Simulation summary

Calculations on AcScWO6 (space group P312) with SevenNet-0+D3(BJ) (machine-learned potential) yield a G_VRH of 38.69 GPa, a Young's modulus (Voigt–Reuss–Hill average) of 104.5 GPa, an elastic modulus C11 of 200.9 GPa, an elastic modulus C12 of 111.3 GPa, an elastic modulus C13 of 83.57 GPa and an elastic modulus C33 of 128.8 GPa.
Calculations on Be2Cd2STe3 (space group Pmm2) with PET-MAD-S 1.6 (machine-learned potential) yield a G_VRH of 22.69 GPa, a Young's modulus (Voigt–Reuss–Hill average) of 59.28 GPa, a ν_VRH of 0.306, a polycrystalline P-wave velocity of 3.935 km s⁻¹, a transverse acoustic velocity v_T in polycrystalline form of 2.080 km s⁻¹ and a Debye characteristic temperature from elastic data of 233.6 K.
With SevenNet-0 (machine-learned potential), we obtain for As2In4NP (space group R3m, no. 160) a G_VRH of 16.49 GPa, a Young's modulus (Voigt–Reuss–Hill average) of 44.99 GPa, an elastic modulus C11 of 85.87 GPa, an elastic modulus C12 of 49.07 GPa, an elastic modulus C13 of 33.82 GPa and an elastic modulus C33 of 90.54 GPa.
Calculations on vanadium chromium sulfide (VCr3S6) (space group R-3, no. 148) with GGA-PBEsol (remark: not the ground state) yield a G_VRH of 56.23 GPa, a Young's modulus (Voigt–Reuss–Hill average) of 136.2 GPa, an elastic modulus C11 of 156.3 GPa, an elastic modulus C12 of 48.15 GPa, an elastic modulus C13 of 44.92 GPa and an elastic modulus C33 of 124.5 GPa.
With MACE-MPA-0 (machine-learned potential), we obtain for HgMg2SeTe2 (space group Cm, no. 8) a G_VRH of 14.21 GPa, a Young's modulus (Voigt–Reuss–Hill average) of 37.65 GPa, a ν_VRH of 0.325, a polycrystalline P-wave velocity of 3.340 km s⁻¹, a transverse acoustic velocity v_T in polycrystalline form of 1.701 km s⁻¹ and a Debye characteristic temperature from elastic data of 177.1 K.
Calculations on the Zr-Ru-Ni-Al compound ZrRuNiAl (space group F-43m, no. 216) with PET-OMat-S (machine-learned potential) yield a G_VRH of 41.48 GPa, a Young's modulus (Voigt–Reuss–Hill average) of 114.9 GPa, an elastic modulus C11 of 191.7 GPa, an elastic modulus C12 of 155.1 GPa, an elastic modulus C44 of 71.07 GPa and a ν_VRH of 0.386.
With PET-OMat-S (machine-learned potential), we obtain for Cd4Zn4S7Se (space group P3m1) a G_VRH of 22.22 GPa, a Young's modulus (Voigt–Reuss–Hill average) of 58.98 GPa, an elastic modulus C11 of 85.07 GPa, an elastic modulus C12 of 42.35 GPa, an elastic modulus C13 of 37.30 GPa and an elastic modulus C33 of 110.6 GPa.
With PET-OMat-S+D3(BJ) (machine-learned potential), we obtain for cesium zinc phosphide (CsZnP) (space group P-6m2, no. 187) a G_VRH of 20.94 GPa, a Young's modulus (Voigt–Reuss–Hill average) of 52.72 GPa, an elastic modulus C11 of 92.85 GPa, an elastic modulus C12 of 31.12 GPa, an elastic modulus C13 of 8.58 GPa and an elastic modulus C33 of 60.04 GPa.
Calculations on the Mg-Ag-Zn compound MgAg2Zn3 (space group P6/mmm, no. 191) with PET-OMat-S (machine-learned potential) yield a G_VRH of 33.53 GPa, a Young's modulus (Voigt–Reuss–Hill average) of 87.43 GPa, an elastic modulus C11 of 115.6 GPa, an elastic modulus C12 of 52.40 GPa, an elastic modulus C13 of 45.22 GPa and an elastic modulus C33 of 154.8 GPa.
Calculations on TaNb3Pt (space group Cmmm) with PET-MAD-S 1.6 (machine-learned potential) yield a G_VRH of 52.66 GPa, a Young's modulus (Voigt–Reuss–Hill average) of 141.8 GPa, a max. Γ phonon freq. (computed cell) of 227.3 cm-1, a mixing enthalpy with respect to Fmmm Ta4Pt and Fmmm Nb4Pt of -3.128 meV per atom, a ν_VRH of 0.347 and a polycrystalline P-wave velocity of 4.247 km s⁻¹.
With PET-OMat-S (machine-learned potential), we obtain for the Pt-Ni-Ga compound PtNi2Ga3 (space group P4/mmm, no. 123) a G_VRH of 26.22 GPa, a Young's modulus (Voigt–Reuss–Hill average) of 74.35 GPa, an elastic modulus C11 of 165.2 GPa, an elastic modulus C12 of 140.2 GPa, an elastic modulus C13 of 146.1 GPa and an elastic modulus C33 of 164.4 GPa.
Calculations on Al5GaN4P2 (space group P3m1, no. 156) with PET-OMAD-S (machine-learned potential) yield a G_VRH of 65.98 GPa, a Young's modulus (Voigt–Reuss–Hill average) of 170.6 GPa, an elastic modulus C11 of 218.5 GPa, an elastic modulus C12 of 97.61 GPa, an elastic modulus C13 of 84.44 GPa and an elastic modulus C33 of 268.2 GPa.
With DFT-LDA, we obtain for HgTeSeS (space group C2/m) (remark: doubtful: it relaxed to a cell whose proportions differ from the given one's by over 8%) a G_VRH of 22.00 GPa, a Young's modulus (Voigt–Reuss–Hill average) of 56.48 GPa, a max. Γ phonon freq. (computed cell) of 315.7 cm-1 and a ν_VRH of 0.283.
Calculations on scandium copper gallium oxide (ScCu3Ga2O6) (space group P-3m1, no. 164) with PET-MAD-S 1.6 (machine-learned potential) yield a G_VRH of 58.84 GPa, a Young's modulus (Voigt–Reuss–Hill average) of 157.3 GPa, an elastic modulus C11 of 232.3 GPa, an elastic modulus C12 of 86.56 GPa, an elastic modulus C13 of 102.6 GPa and an elastic modulus C33 of 467.1 GPa.
Calculations on Ga2S4Sb (space group I4/m, no. 87) with MACE-MPA-0 (machine-learned potential) yield a G_VRH of 14.71 GPa, a Young's modulus (Voigt–Reuss–Hill average) of 33.14 GPa, an elastic modulus C11 of 39.39 GPa, an elastic modulus C12 of -9.02 GPa, an elastic modulus C13 of 2.75 GPa and an elastic modulus C33 of 74.51 GPa.
With PET-OMat-S (machine-learned potential), we obtain for the Ca-Cu-Au-Ga compound Ca4Cu3AuGa2 (space group Cm, no. 8) a G_VRH of 20.27 GPa, a Young's modulus (Voigt–Reuss–Hill average) of 53.67 GPa, a max. Γ phonon freq. (computed cell) of 200.4 cm-1, a mixing enthalpy with respect to Immm Ca2Cu2Ga and Immm Ca2Au2Ga of -2.501 meV per atom, a ν_VRH of 0.324 and a polycrystalline P-wave velocity of 3.842 km s⁻¹.
With GGA-PBEsol, we obtain for rubidium silver antimonide (Rb2AgSb) (space group Cmcm, no. 63) a G_VRH of 7.79 GPa, a Young's modulus (Voigt–Reuss–Hill average) of 20.33 GPa, a ν_VRH of 0.304, a polycrystalline P-wave velocity of 2.466 km s⁻¹, a transverse acoustic velocity v_T in polycrystalline form of 1.308 km s⁻¹ and a Debye characteristic temperature from elastic data of 131.2 K.
With SevenNet-0 (machine-learned potential), we obtain for yttrium indium aluminum nitride (YIn2AlN4) (space group Cmmm, no. 65) a G_VRH of 79.17 GPa, a Young's modulus (Voigt–Reuss–Hill average) of 208.3 GPa, a ν_VRH of 0.316, a polycrystalline P-wave velocity of 6.591 km s⁻¹, a transverse acoustic velocity v_T in polycrystalline form of 3.420 km s⁻¹ and a Debye characteristic temperature from elastic data of 493.5 K.
With SevenNet-l3i5 (machine-learned potential), we obtain for cesium rubidium gold phosphide (Cs3RbAu2P2) (space group Pm, no. 6) a G_VRH of 4.09 GPa, a Young's modulus (Voigt–Reuss–Hill average) of 11.10 GPa, a ν_VRH of 0.358, a polycrystalline P-wave velocity of 1.851 km s⁻¹, a transverse acoustic velocity v_T in polycrystalline form of 0.869 km s⁻¹ and a Debye characteristic temperature from elastic data of 88.16 K.
Calculations on indium aluminum gallium antimonide (In3AlGa2Sb6) (space group P31m, no. 157) with PET-MAD-S 1.6 (machine-learned potential) yield a G_VRH of 23.90 GPa, a Young's modulus (Voigt–Reuss–Hill average) of 60.92 GPa, a max. Γ phonon freq. (computed cell) of 296.5 cm-1, a mixing enthalpy with respect to P3m1 InGaSb2 and P3m1 InAlSb2 of 1.993 meV per atom, a ν_VRH of 0.274 and a Vickers hardness (empirical model) of 3.609 GPa.
With MACE-MPA-0 (machine-learned potential), we obtain for AgCdCuS4Sn (space group I-4, no. 82) a G_VRH of 17.08 GPa, a Young's modulus (Voigt–Reuss–Hill average) of 46.36 GPa, a max. Γ phonon freq. (computed cell) of 308.1 cm-1, a mixing enthalpy with respect to I-42m Cu2CdSnS4 and I-42m Ag2CdSnS4 of -1.232 meV per atom, a ν_VRH of 0.357 and a polycrystalline P-wave velocity of 4.045 km s⁻¹.
Calculations on Ag2CdGeS2Se2 (space group Fmm2) with PET-OMat-S (machine-learned potential) yield a G_VRH of 15.29 GPa, a Young's modulus (Voigt–Reuss–Hill average) of 41.58 GPa, a ν_VRH of 0.360, a polycrystalline P-wave velocity of 3.702 km s⁻¹, a transverse acoustic velocity v_T in polycrystalline form of 1.733 km s⁻¹ and a Debye characteristic temperature from elastic data of 197.6 K.
With PET-OMat-S+D3(BJ) (machine-learned potential), we obtain for lithium titanium ruthenium arsenide (LiTiRuAs) (space group F-43m, no. 216) a G_VRH of 75.28 GPa, a Young's modulus (Voigt–Reuss–Hill average) of 195.6 GPa, an elastic modulus C11 of 216.2 GPa, an elastic modulus C12 of 135.1 GPa, an elastic modulus C44 of 113.8 GPa and a ν_VRH of 0.299.
Calculations on C3Cd2N6Zn (space group C2/m, no. 12) with GGA-PBEsol yield a G_VRH of 27.17 GPa, a Young's modulus (Voigt–Reuss–Hill average) of 75.04 GPa, a max. Γ phonon freq. (computed cell) of 2024 cm-1, a mixing enthalpy with respect to R-3m CdCN2 and R-3m ZnCN2 of 7.683 meV per atom, a ν_VRH of 0.381 and a polycrystalline P-wave velocity of 5.493 km s⁻¹.
With PET-MAD-S 1.6+D3(BJ) (machine-learned potential), we obtain for sodium calcium cesium chloride (NaCa2CsCl6) (space group R3, no. 146) a G_VRH of 10.94 GPa, a Young's modulus (Voigt–Reuss–Hill average) of 28.77 GPa, an elastic modulus C11 of 39.71 GPa, an elastic modulus C12 of 17.23 GPa, an elastic modulus C13 of 20.42 GPa and an elastic modulus C33 of 37.54 GPa.
Calculations on HgSeTe3Zn3 (space group R3m, no. 160) with Stillinger-Weber (force field) yield a G_VRH of 20.18 GPa, a Young's modulus (Voigt–Reuss–Hill average) of 53.88 GPa, an elastic modulus C11 of 78.16 GPa, an elastic modulus C12 of 39.88 GPa, an elastic modulus C13 of 40.19 GPa and an elastic modulus C33 of 93.60 GPa.
With PET-OMAD-S (machine-learned potential), we obtain for the Li-Hf-Cu compound LiHfCu4 (space group F-43m, no. 216) a G_VRH of 57.21 GPa, a Young's modulus (Voigt–Reuss–Hill average) of 148.1 GPa, an elastic modulus C11 of 178.8 GPa, an elastic modulus C12 of 90.48 GPa, an elastic modulus C44 of 68.01 GPa and a ν_VRH of 0.294.
With PET-OMat-S (machine-learned potential), we obtain for Sc2SbTe (space group P4/mmm) a G_VRH of 31.66 GPa, a Young's modulus (Voigt–Reuss–Hill average) of 81.64 GPa, a ΔE relative to R-3m of 9.35 meV per atom, a ν_VRH of 0.289, a polycrystalline P-wave velocity of 4.397 km s⁻¹ and a transverse acoustic velocity v_T in polycrystalline form of 2.395 km s⁻¹.
With PET-OMAD-S (machine-learned potential), we obtain for lead silver selenide (PbAg2Se2) (space group P-3m1, no. 164) a G_VRH of 16.85 GPa, a Young's modulus (Voigt–Reuss–Hill average) of 46.12 GPa, an elastic modulus C11 of 80.01 GPa, an elastic modulus C12 of 47.67 GPa, an elastic modulus C13 of 47.02 GPa and an elastic modulus C33 of 82.04 GPa.
Calculations on BeCd3N2O (space group P4/mmm, no. 123) with SevenNet-0 (machine-learned potential) yield a G_VRH of 32.96 GPa, a Young's modulus (Voigt–Reuss–Hill average) of 90.45 GPa, an elastic modulus C11 of 190.9 GPa, an elastic modulus C12 of 102.1 GPa, an elastic modulus C13 of 85.54 GPa and an elastic modulus C33 of 148.2 GPa.
Calculations on scandium gold zinc silicide (Sc3AuZn3Si2) (space group P-62m, no. 189) with PET-MAD-S 1.6 (machine-learned potential) yield a G_VRH of 60.81 GPa, a Young's modulus (Voigt–Reuss–Hill average) of 151.5 GPa, an elastic modulus C11 of 164.3 GPa, an elastic modulus C12 of 49.42 GPa, an elastic modulus C13 of 74.75 GPa and an elastic modulus C33 of 170.6 GPa.
Calculations on Cu3SbTe4 (space group I-42m, no. 121) with PET-OMAD-S (machine-learned potential) yield a G_VRH of 17.12 GPa, a Young's modulus (Voigt–Reuss–Hill average) of 46.54 GPa, an elastic modulus C11 of 71.32 GPa, an elastic modulus C12 of 47.58 GPa, an elastic modulus C13 of 46.94 GPa and an elastic modulus C33 of 68.70 GPa.